{"compound": "OH-covered wurtzite CoO(0001) (5.7 bridging OH/nm²) as a model for the native oxide on Co", "system": "reaction O-H* + Ru(EtCp)2 → O-Ru(EtCp)* + EtCpH (Ru(EtCp)2 = bis(ethylcyclopentadienyl)ruthenium) at a full inhibitor layer of butylphosphonic acid (bound by BuPO3H2 → PC4H10O3* + H*; 2.8 per nm²), 1.40 nm² cell", "method": "optB88-vdW//r²SCAN+rVV10", "remark": "not checked against measurements; other bonds change too; this method nearly closes the oxide's gap", "ΔE, separated reactants → adsorbed products [eV]": 1.00}
{"compound": "OH-terminated a-TiO2 (4.1 groups/nm²) following O–H* + Mo[N(CH3)2]4(g) → O–Mo[N(CH3)2]3* + HN(CH3)2(g)", "system": "reaction Mo(NMe2)3* + H2 → MoH(NMe2)2* + HNMe2, 1.46 nm² cell", "method": "optB88-vdW//r²SCAN+rVV10", "remark": "not checked against measurements; its electronic state is in doubt; one patch of a glass that a learned potential made; the precursor's own reaction is doubtful", "reaction energy to the fully separated products, referenced to the separated reactants [eV]": 1.73, "by-product desorption energy [eV]": 1.70}
{"compound": "bare Cu(111)", "system": "reaction Ru(tmm)(CO)3 → Ru(tmm)(CO)2* + CO* (Ru(tmm)(CO)3 = tricarbonyl(trimethylenemethane)ruthenium) at a full inhibitor layer of imidazole (bound by imidazole → C3H3N2* + ½ H2; 6.1 per nm²), 1.48 nm² cell", "method": "r²SCAN+rVV10", "remark": "not checked against measurements; a product has no bond to the surface, and might desorb; a surface atom is drawn up, over an unknown barrier", "ΔE, separated reactants → adsorbed products [eV]": 1.56}
{"compound": "amorphous HfO2 with 6.7 OH per nm² on which Mo(cht)(CO)3 has adsorbed as Mo(cht)(CO)2* with release of CO", "system": "reaction Mo(cht)(CO)2* + H2 → Mo(cht)(CO)(H2)* + CO (with further changes of bonds), 1.19 nm² cell", "method": "HSE06-D3(BJ)//r²SCAN+rVV10", "remark": "not checked against measurements; one patch of a glass that a learned potential made; the precursor's own reaction is doubtful; the reference surface relaxed to a lower form; the surface rearranged as it relaxed", "ΔE, separated reactants → adsorbed products [eV]": 1.28}
{"compound": "Si(110) slab with one H adsorbed on each Si atom of the top layer", "system": "reaction Ge2H6 → GeH2(GeH3)* + H* (opening one of the surface's Si-Si bonds), 1.25 nm² cell", "method": "optB88-vdW//r²SCAN+rVV10", "remark": "not checked against measurements; other bonds change too", "ΔE, separated reactants → adsorbed products [eV]": 0.52}
{"compound": "methylated a-SiO2 (SiOCH model) with 2.8 Si-CH3 and 1.4 OH per nm²", "system": "reaction O-H* + Co(iPr-amd)2 → O-Co(iPr-amd)* + HiPr-amd (Co(iPr-amd)2 = bis(N,N'-diisopropylacetamidinato)cobalt) at a full inhibitor layer of (dimethylamino)trimethylsilane (bound by SiMe3(NMe2) + H* → SiC3H9* + C2H7N; 0.7 per nm²), 1.45 nm² cell", "method": "ωB97M-V//r²SCAN+rVV10", "remark": "not checked against measurements; its electronic state is in doubt; one patch of a glass that a learned potential made; the slab may have a lower form", "ΔE, separated reactants → adsorbed products [eV]": -0.61}
{"compound": "native oxide of tungsten, modeled as amorphous WO3 with 4.1 OH per nm²", "system": "reaction MoCl5 → MoCl4* + Cl* at a full inhibitor layer of ethanol (bound by EtOH + OH* → C2H5O* + H2O; 3.4 per nm²), less one molecule per cell,, 1.46 nm² cell", "method": "rev-vdW-DF2//r²SCAN+rVV10", "remark": "not checked against measurements; one patch of a glass that a learned potential made", "ΔE, separated reactants → adsorbed products [eV]": -0.87}
{"compound": "clean W(110)", "system": "reaction AlEt3 → AlEt2* + Et* (AlEt3 = triethylaluminium) at a full inhibitor layer of aniline (bound by aniline → C6H6N* + ½ H2; 2.7 per nm²), 1.48 nm² cell", "method": "optB88-vdW//r²SCAN+rVV10", "remark": "not checked against measurements", "ΔE, separated reactants → adsorbed products [eV]": 0.72}
{"compound": "bare β-Mo2N(001)", "system": "reaction Hf(NMe2)4 → C8H23HfN4* + H* (by C-H scission, on the surface's metal atoms; Hf(NMe2)4 = tetrakis(dimethylamido)hafnium), 1.44 nm² cell", "method": "RPBE//r²SCAN+rVV10", "remark": "not checked against measurements; its electronic state is in doubt; r2SCAN+rVV10's magnetism here may be an artefact; the slab has a lower form", "ΔE, separated reactants → adsorbed products [eV]": -0.06}
{"compound": "model Ru native oxide: disordered RuO2 overlayer on Ru(0001), 3.8 OH per nm²", "system": "reaction RuCpEt(CO)2 → Ru(C5H5)Et(CO)* + CO* (RuCpEt(CO)2 = dicarbonyl(cyclopentadienyl)(ethyl)ruthenium), 1.57 nm² cell", "method": "RPBE//r²SCAN+rVV10", "remark": "not checked against measurements; its electronic state is in doubt; one patch of a glass that a learned potential made", "ΔE, separated reactants → adsorbed products [eV]": 1.65}
{"compound": "Si0.5Ge0.5(100)-(2×1), with one H on each dimer atom", "system": "reaction Si-H* + PH2(tBu) → Si-PH(tBu)* + H2 (PH2(tBu) = (tert-butyl)phosphine), 1.22 nm² cell", "method": "optB88-vdW//r²SCAN+rVV10", "remark": "not checked against measurements; one random arrangement of the alloy", "reaction energy to the fully separated products, referenced to the separated reactants [eV]": -0.50}
{"compound": "TiN (100), bare", "system": "reaction [C8H17O3P]H* + MoO2Cl2 → [C8H17O3P]MoOCl2(OH)* at a full inhibitor layer of octylphosphonic acid (bound by OctPO3H2 → PC8H18O3* + ½ H2; 5.0 per nm²), 1.78 nm² cell", "method": "r²SCAN+rVV10", "remark": "not checked against measurements", "ΔE, separated reactants → adsorbed products [eV]": -2.08}